According to mBJ, Cs2AgInCl6 double perovskite in Fm-3m (-1% uniaxial strain along [111]) has a theoretical direct band gap of 2.266 eV.